Computed values

1. V_O with added F near the a-SiO2/a-InGaZnO4 interface (model 2), distance from interface 1 into the amorphous InGaZnO4: 0.5 Å: HSE06 (remark: one site in one model; includes a wider rearrangement of the stack; a lower structure may be missing; not checked against measurements) energy to release F to an interstitial site 5.4 Å into amorphous SiO2, Fermi level at the VBM of amorphous InGaZnO4 1.78 eV, fluorine binding energy with respect to interstitial F 5.4 Å into amorphous SiO2 (positive = bound), Fermi level in the middle of the amorphous InGaZnO4 band gap 3.09 eV, energy to release F to an interstitial site 5.4 Å into amorphous SiO2, Fermi level at the CBM of amorphous InGaZnO4 3.75 eV